We ran r2SCAN meta-GGA on a (1 0 1)-oriented surface of YbOs2Si2 [I4/mmm] (Os-terminated, with Si beneath) and found that its work function Φ is 4.74 eV.

We ran HSE06 hybrid DFT on a (1 0 0)-oriented surface of alpha-strontium cyanamide (N-terminated, with Sr beneath, from the bulk band edges) and found that its IP is 5.31 eV.

When silicon substituting for arsenic in K2GeAs2 [Ibam] (growth conditions giving the lowest defect formation energy) is calculated with r²SCAN+rVV10 with HSE06 band edges (remark: further charges may be stable), the defect formation energy at the valence band maximum (q = +1) is 1.81 eV, the defect formation energy at the valence band maximum (q = 0) is 1.40 eV and the defect formation energy at the valence band maximum (q = -1) is 2.35 eV.

We ran r2SCAN meta-GGA on a (1 0 0)-oriented surface of Nb3VO8 [Cm] (terminated by half a plane of O, with Nb beneath and, on the other side, terminated by half a plane of O, with O and Nb beneath) and found that its mean surface energy γ is 1.06 J/m^2 and its directionally averaged mean tensile surface stress f is 0.5 N/m.

We ran r²SCAN+rVV10 on a neutral tellurium vacancy in zinc telluride (ZnTe) [F-43m] (tellurium chemical potential at its upper limit) and found that its formation enthalpy is 3.55 eV.

When a (0 0 1)-oriented surface of La4GeSe3 [I4/mmm] (La2Se2-terminated, with La2GeSe beneath and, on the other side, La2GeSe-terminated, with La2Se2 beneath) is calculated with r²SCAN+rVV10, the mean surface energy γ is 0.78 J/m^2 and the directionally averaged mean tensile surface stress f is 1.1 N/m.

When a (10-10)-oriented surface of SrIn3 [P63/mmc] (terminated by 2 In, with In beneath) is calculated with r2SCAN meta-GGA, the mean of the two principal surface stresses (tension positive) is -0.8 N/m.

When the (100) surface of cubic perovskite CsCdF3 [Pm-3m] (ending in CdF2 over CsF, from the bulk band edges) is calculated with r2SCAN meta-GGA, the E_vac − E_CBM is 2.96 eV.

When a bismuth vacancy in BiSc(BO3)2 [R-3] is calculated with r²SCAN with HSE06 band edges, the unpaired electron count at charge +1 is 0.00, the unpaired electron count at charge -2 is 1 and the unpaired electron count at charge -3 is 0.00.

We ran r²SCAN with HSE06 band edges on interstitial H in CaP [P-62m] (remark: further charges may be stable) and found that its transition level ε(+1/−1) measured from the VBM is 0.10 eV and its transition level ε(+1/−1) measured down from the CBM is 0.90 eV.

When the (10-11) surface of Sr2Zn2Sb2O [P63/mmc] (ending in half a plane of SrZn2 over O, from the bulk band edges) is calculated with HSE06 hybrid DFT, the IP is 3.24 eV.

We ran r²SCAN+rVV10 on palladium dioxide (PdO2) [R-3m] and found that its monolayer EA is 6.15 eV, its monolayer thickness between outermost atomic centers is 1.96 Å, its layer strain upon isolation from the bulk is -0.4 %, its center-to-center distance between adjacent layers in the bulk is 4.25 Å and its d_min (interlayer, atom to atom) is 2.91 Å.

When the (001) surface of La6SiSe2S3 [C2/m] (ending in half a plane of S over La and Se) is calculated with r²SCAN+rVV10, the work function Φ is 3.26 eV.

When As on Si's site in Ir3Si5 [P21/c] (site 4e at 0.45 0.22 0.31, in the growth that favours it most) is calculated with r²SCAN with HSE06 band edges, the defect formation energy at the valence band maximum (q = +1) is 0.10 eV.

When a (1 0 0)-oriented surface of NH4AgMoS4 [I-4] (S-terminated, with S and H beneath, from the bulk band edges) is calculated with HSE06 hybrid DFT, the E_vac − E_CBM is 4.43 eV.

We ran r²SCAN+U on the (100) surface of orthorhombic YFeO3 [Pnma] (ending in 2 O over Y) and found that its occupied surface-state energy relative to the VBM is 0.24 eV and its mean of the two principal surface stresses (tension positive) is 0.9 N/m.

We ran r2SCAN meta-GGA on the (111) surface of MgNi3C [Pm-3m] (ending in half a plane of C over MgNi3) and found that its mean of the two principal surface stresses (tension positive) is 2.0 N/m.

We ran r²SCAN with HSE06 band edges on Li on Sr's site in SrZnAsF [P4/nmm] (in the growth that favours it most) and found that its defect formation enthalpy with the Fermi energy at midgap is 0.40 eV.

When a (1 1 0)-oriented surface of Heusler Co2FeGe (Co2FeGe-terminated, with Co2FeGe beneath) is calculated with r2SCAN meta-GGA, the atom-projected moment m of the Fe atoms closest to the surface is 3.16 μ_B and the atom-projected moment m of the Co atoms closest to the surface is 1.57 μ_B.

When a (1 1 1)-oriented surface of Ba2CoUO6 [Fm-3m] (terminated by half a plane of Co, with BaO3 beneath) is calculated with r²SCAN+U, the mean of the two principal surface stresses (tension positive) is -1.0 N/m.

We ran r2SCAN meta-GGA on a (0001)-oriented surface of Rh6Sn5B2 [P-62m] (terminated by half a plane of Sn2B, with 3 Rh beneath) and found that its mean of the two principal surface stresses (tension positive) is -0.1 N/m.

When Mg on Ga's site in CaGaO(BO3) [Ccc2] (in the growth that favours it most) is calculated with r²SCAN with HSE06 band edges (remark: further charges may be stable), the defect formation enthalpy with the Fermi energy at midgap is 1.31 eV.

When CrTaSe4 [P2/m] is calculated with r²SCAN+rVV10, the cell volume per atom is 22.6 Å3/atom.

When chlorine substituting for oxygen next to indium substituting for gallium in β-gallium oxide [C2/m] is calculated with HSE06 hybrid DFT, the total spin moment for q = +1 is 0 μ_B.

We ran HSE06 hybrid DFT on fluorine substituting for sulfur in RbPaS3 [Pm-3m] and found that its transition level ε(+1/0) measured from the VBM is 1.39 eV and its transition level ε(+1/0) measured down from the CBM is 0.74 eV.

We ran r²SCAN with HSE06 band edges on a rubidium antisite on the terbium site in Rb2TbYO4 [P-3m1] (remark: further charges may be stable; 4f levels left out) and found that its transition level ε(−1/−2) measured from the VBM is 1.93 eV and its transition level ε(−1/−2) measured down from the CBM is 3.38 eV.

When a (1 1 -2)-oriented surface of Cu2CdGeSeS3 [Cm] (Cu-terminated, with S beneath, from the bulk band edges) is calculated with HSE06 hybrid DFT, the E_vac − E_CBM is 4.39 eV.

We ran r²SCAN+U on the (001) surface of Mn2CrSbO6 [P21/c] (ending in Mn2O2 over 2 O, from the bulk band edges) and found that its IP is 5.14 eV.

We ran r2SCAN meta-GGA on a (0 0 1)-oriented surface of Sc2Pt [Pnma] (Sc-terminated, with Pt beneath) and found that its mean of the two principal surface stresses (tension positive) is 0.7 N/m.

When the (11-2) surface of Ba3SrCa2Te6 [C2/m] (ending in Ba3SrCa2Te6 over Ba3SrCa2Te6, from the bulk band edges) is calculated with r²SCAN+rVV10, the IP is 4.57 eV.

We ran HSE06 hybrid DFT on a (1 0 0)-oriented surface of strontium scandate (SrSc2O4) [Pnma] (Sr-terminated, with O beneath, from the bulk band edges) and found that its E_vac − E_CBM is -0.24 eV.

We ran r2SCAN meta-GGA on a (1 0 3)-oriented surface of Sr2Cu2ZnO2S2 [I4/mmm] (Sr-terminated, with Cu beneath, from the bulk band edges) and found that its IP is 2.84 eV.